HfNi2GeO6 (R3, no. 146), at 600 K by r²SCAN+U => wavenumber below which modes carry 50% of the heat in a polycrystal with 100 nm grains 80 cm⁻¹, wavenumber below which modes carry 90% of the heat in a polycrystal with 100 nm grains 213 cm⁻¹